Calculated properties

Q: What does scalar-relativistic LDA give for an isolated system of one neutral cobalt atom and one neutral thallium atom (lowest electronic state found, relative to the separate atoms) (remark: not checked against measurements)?
A: The interaction energy (0.8 Å apart) is 463.1 eV and the interaction energy (0.9 Å apart) is 283.5 eV.